DFT results

Crystal  Symmetry  System  Functional  Result
tetragonal Cu<sub>2</sub>BaO<sub>2</sub>  I4<sub>1</sub>/amd  applied [100]–[001] shear of +4.5%  DFT (r2SCAN)  energy relative to the unstrained cell 1.944 meV/atom; shear stress 0.845 GPa
rhombohedral Cd<sub>8</sub>S<sub>6</sub>SeTe  R3m  [0001] axis strained by +2%, remaining dimensions unchanged  DFT (PBEsol)  energy relative to the unstrained cell 2.898 meV/atom; uniaxial stress, positive in tension 1.760 GPa
orthorhombic MnSr<sub>2</sub>O<sub>3</sub>  Immm  -0.5% uniaxial strain parallel to [010]  SevenNet-0 (machine-learned potential)  energy relative to the unstrained cell 0.148 meV/atom; uniaxial stress, positive in tension -0.604 GPa
tetragonal BaNaSF  P4/nmm  +2.4% uniaxial strain parallel to [001]  MACE-MPA-0 (machine-learned potential)  energy relative to the unstrained cell 2.018 meV/atom; uniaxial stress, positive in tension 1.185 GPa